{"formula": "rhombohedral Sr2TeBr2", "sg": "R-3m", "xc": "mBEEF", "remark": "doubtful: it includes the strain energy of another functional's geometry", "formation energy [eV atom⁻¹]": -2.3}